{"formula": "TaIrRhZn", "sg": "I-4m2", "case": "neutral Ta-on-Zn antisite, 32-atom cell, from the pure elements", "xc": "SevenNet-0 (machine-learned potential)", "remark": "doubtful: it relaxed to a cell whose proportions differ from the given one's by over 8%", "formation enthalpy [eV]": 0.4}
{"formula": "CdZnSnSe4", "sg": "No. 82", "case": "O_i⁰, 35-site supercell, all Δμ = 0 relative to the elemental phases", "xc": "PBEsol+D3(BJ)", "remark": "doubtful: it includes the strain energy of another functional's geometry", "formation enthalpy [eV]": -0.3}
{"formula": "Ti3TaC", "sg": "No. 12", "case": "Va_Ta⁰, 30-site supercell, all Δμ = 0 relative to the elemental phases", "xc": "DFT-r2SCAN", "formation enthalpy [eV]": 2.6}
{"formula": "Cs2PSe5", "sg": "P-1", "case": "neutral Cs vacancy (8-fold site), 32-atom cell, from the pure elements", "xc": "AM05", "remark": "doubtful: it includes the strain energy of another functional's geometry", "formation enthalpy [eV]": 3.3}
{"formula": "Hg3Zn5S7Se", "sg": "P3m1", "case": "neutral Hg vacancy (site 3 of 3), 48-atom cell, from the pure elements", "xc": "DFT-PBEsol", "formation enthalpy [eV]": 2.0}
{"formula": "Cs3AgF4", "sg": "No. 71", "case": "Va_Ag⁰, 32-site supercell, all Δμ = 0 relative to the elemental phases", "xc": "r2SCAN+D3(BJ)-ATM", "formation enthalpy [eV]": 0.7}
{"formula": "NbMoN", "sg": "No. 156", "case": "Va_Nb⁰, 27-site supercell, all Δμ = 0 relative to the elemental phases", "xc": "MS-PBEl", "remark": "doubtful: it includes the strain energy of another functional's geometry", "formation enthalpy [eV]": 1.2}
{"formula": "BSe", "case": "Va_B⁰ in a sheet, 36-atom simulation cell, B-rich chemical potentials", "xc": "DFT-HSE06", "remark": "doubtful: it includes the strain energy of another functional's geometry", "formation enthalpy [eV]": 2.4}
{"formula": "In4N3As", "sg": "No. 156", "case": "Va_N⁰ (site 2 of 3), 32-site supercell, all Δμ = 0 relative to the elemental phases", "xc": "DFT-PBEsol", "formation enthalpy [eV]": 1.3}
{"formula": "NaBaScSi2O7", "sg": "No. 11", "case": "Va_O⁰ (site 3 of 5), 24-site supercell, all Δμ = 0 relative to the elemental phases", "xc": "DFT-PBEsol", "formation enthalpy [eV]": 5.8}
{"formula": "Y2SSe2", "sg": "Immm", "case": "neutral S-on-Se antisite, 35-atom cell, from the pure elements", "xc": "DFT-PBEsol", "formation enthalpy [eV]": -0.4}
{"formula": "Y5SbBi4", "sg": "No. 71", "case": "Va_Bi⁰ (site 2 of 2), 30-site supercell, all Δμ = 0 relative to the elemental phases", "xc": "DFT-r2SCAN", "formation enthalpy [eV]": 3.2}
{"formula": "Hf3Sn2Se5Te5", "sg": "No. 1", "case": "Te_i⁰, 30-site supercell, all Δμ = 0 relative to the elemental phases", "xc": "DFT-r2SCAN", "remark": "doubtful: it includes the strain energy of another functional's geometry", "formation enthalpy [eV]": 1.7}
{"formula": "ScTl2BiSe4", "sg": "No. 10", "case": "Bi_Tl⁰ (site 1 of 2), 32-site supercell, all Δμ = 0 relative to the elemental phases", "xc": "DFT-PBEsol", "formation enthalpy [eV]": 1.8}
{"formula": "SnSi6C", "sg": "No. 1", "case": "Va_C⁰, 32-site supercell, all Δμ = 0 relative to the elemental phases", "xc": "DFT-r2SCAN", "formation enthalpy [eV]": -0.6}
{"formula": "CuAsSe", "sg": "No. 62", "case": "Va_Se⁰, 24-site supercell, all Δμ = 0 relative to the elemental phases", "xc": "DFT-PBEsol", "formation enthalpy [eV]": 2.1}